With transition-state theory on rev-vdW-DF2//r2SCAN+rVV10, we obtain for the reaction Ge2H6(g) → GeH3* + GeH3* (dissociative adsorption; the two halves go to facing atoms of two dimer rows) at whichever two nearby dimer atoms give the lowest path (bare Si and bare Si) on clean Si(001)-2×1 treated in a periodic cell of four dimers (A = 1.18 nm² per surface cell) (remark: r2SCAN+rVV10 missed its lab check on barriers; a spin crossing wasn't calculated; a state with two lone dangling bonds may have a lower, spin-polarized form) a log10(k/s⁻¹) from the adsorbed state at 800 °C of 9.9 and a log10(k/s⁻¹) from the adsorbed state at 1000 °C of 10.4.